Calculated properties

Calculations on a free-standing [10-10] NW (diameter 0.61 nm) of hexagonal Ru (No. 194) (10 atoms per period) with r2SCAN (remark: this method missed its lab check on elements' work functions; magnetic here, unlike the bulk, perhaps spuriously) yield a work function of 4.26 eV.